lanthanum aluminum oxide LaAlO3 (No. 74); PBEsol; highest zone-centre vibration of the computed cell 752.0 cm⁻¹
rocksalt LiCl (No. 225); revPBE+D3(BJ); highest zone-centre vibration of the computed cell 281.2 cm⁻¹
ordered CdTe0.75S0.25 (No. 215); PBE; highest zone-centre vibration of the computed cell 221.0 cm⁻¹; energy of mixing from CdTe and CdS in the F-43m structure 26.12 meV/atom
YInSc4AlN7 (No. 44); PET-OMat-S (machine-learned potential); highest zone-centre vibration of the computed cell 665.0 cm⁻¹
silver copper iodide Ag3CuI4 (No. 215); PBE; highest zone-centre vibration of the computed cell 117.9 cm⁻¹
Li2TaNbO6 (R3); PBEsol; highest zone-centre vibration of the computed cell 889.0 cm⁻¹; energy of mixing from LiNbO3 and LiTaO3 in the R3c structure 1.648 meV/atom
ordered In0.5Ga0.5P0.5As0.5 (No. 8); PET-OMAD-S+D3(BJ) (machine-learned potential); highest zone-centre vibration of the computed cell 358.7 cm⁻¹
intermetallic Mg4Ag3Au (No. 229); EAM (force field); highest zone-centre vibration of the computed cell 268.9 cm⁻¹; energy of mixing from MgAu and MgAg in the Pm-3m structure 3.042 meV/atom
ordered Sn0.5Ge0.5S0.5Te0.5 (No. 8); PBEsol; highest zone-centre vibration of the computed cell 194.1 cm⁻¹
ordered Sn0.75Si0.25 (No. 115); GFN1-xTB (tight binding); highest zone-centre vibration of the computed cell 340.7 cm⁻¹
cubic perovskite CsZnF3; PBEsol; highest zone-centre vibration of the computed cell 426.8 cm⁻¹
zinc-blende InAs (F-43m); CHGNet 0.3.0 (machine-learned potential); highest zone-centre vibration of the computed cell 162.3 cm⁻¹
KInSe2 (I-42d); PBEsol; highest zone-centre vibration of the computed cell 222.0 cm⁻¹
GaSe (Cm); PET-OMat-S+D3(BJ) (machine-learned potential); highest zone-centre vibration of the computed cell 299.7 cm⁻¹
Be4Se3S (P-43m); PBE; highest zone-centre vibration of the computed cell 614.2 cm⁻¹; energy of mixing from BeSe and BeS in the F-43m structure 11.25 meV/atom
Li3PSe3S (No. 8); r2SCAN; highest zone-centre vibration of the computed cell 512.5 cm⁻¹; energy of mixing from Li3PS4 and Li3PSe4 in the I-42m structure 1.994 meV/atom